{"compound": "AlCoCl₆", "system": "Zn atom occupying a Co lattice site (ZnCo) in a sheet, 1 in 4", "method": "PBEsol", "remark": "doubtful", "substitutional energy [eV]": -0.29}
{"compound": "MoZnN₂", "space_group": "P6₃mc", "method": "r2SCAN", "a-axis length [Å]": 2.915, "lattice constant c [Å]": 11.41, "ρ_calc [g/cm3]": 7.489, "average nearest-neighbor distance [Å]": 1.986, "min. internuclear distance [Å]": 1.877}
{"compound": "In2Al2P3As", "space_group": "Fmm2", "system": "Te substituting for As, 1 in 4", "method": "PBEsol", "substitutional energy [eV]": 1.00}
{"compound": "La₂MgBaO₅", "space_group": "Immm", "system": "neutral Ba vacancy (VBa), 45-atom cell", "method": "r2SCAN+D3(BJ)-ATM", "net magnetic moment of the simulation cell (spin only) [μB]": 2, "largest local magnetic moment (spin contribution) [μB]": 0.127}
{"compound": "MnAl (manganese aluminum)", "space_group": "Pm3̄m", "method": "OFR2", "magnetic moment per atom [μB per atom]": 0.95}
{"compound": "Ag2HgGeTe4", "space_group": "I-42m", "system": "(100) surface, 15.8 Å film", "method": "r2SCAN+D3(BJ)", "ionization potential (IP) [eV]": 5.61}
{"compound": "NiPd", "system": "(001)-cut slab, about 9 Å thick ({311} on the underlying cubic axes)", "method": "LDA", "N(E) within ~0.2 eV of EF [states/eV per atom]": 1.583, "near-EF spin polarization [%]": -71.51, "largest local magnetic moment (spin contribution) [μB]": 0.822}
{"compound": "Al₂In₃AsSb₄", "space_group": "C2", "method": "r2SCAN", "a-axis length [Å]": 6.303, "lattice constant b [Å]": 31.55, "lattice constant c [Å]": 4.447}
{"compound": "In2Ga2AlN5", "space_group": "Cm", "system": "neutral N interstitial, 30-atom cell", "method": "vdW-DF-cx", "remark": "doubtful", "computed widest gap in the density of states around EF [eV]": 0.806}
{"compound": "spinel Rh₂CdO₄", "system": "neutral Rh-on-Cd antisite defect (RhCd), 28-atom cell", "method": "HSE06", "computed widest gap in the density of states around EF [eV]": 2.064, "computed energy gap between occupied and unoccupied states [eV]": 2.064, "net magnetic moment of the simulation cell (spin only) [μB]": 3, "largest local magnetic moment (spin contribution) [μB]": 1.871}
{"compound": "Zr3Rh2AuAl3", "space_group": "P-62m", "system": "(10-10) surface, 12.5 Å film", "method": "r2SCAN", "computed band gap [eV]": 0.00}
{"compound": "Zn₃Au₃Ca", "space_group": "P6₃/m", "system": "(0001) surface plane, 10.5 Å film", "method": "HSE06", "electron work function [eV]": 3.19}